First-principles data

HISS gives gamma titanium aluminide a lowest optical-branch frequency at the BZ center (negative for an imaginary mode) of 287.8 1/cm.
PET-OMat-S (machine-learned potential) predicts that V2PtSi2 (Immm) (remark: without LO-TO splitting) has a highest optical phonon frequency at Γ of 536 1/cm.
PET-OMat-S (machine-learned potential) predicts that IrNiPb4 (P4/mmm, no. 123) has a G_Hill of 13.40 GPa, an isotropic Young's modulus in the Voigt–Reuss–Hill (VRH) scheme of 37.60 GPa, an elastic stiffness c11 of 82.18 GPa, an elastic stiffness c12 of 68.93 GPa, an elastic stiffness c13 of 41.95 GPa and an elastic stiffness c33 of 113.0 GPa.
r2SCAN+SOC predicts that Ti3WAl2 (P4/mmm, no. 123) has a density of states within about 0.2 eV of the Fermi energy of 0.611 states/eV per atom.